{"formula": "(100)-oriented tetragonal Ta4Pt surface", "sg": "#87", "case": "10.6 Å thick", "xc": "hybrid DFT (HSE06)", "calculated band gap [eV]": 0.0}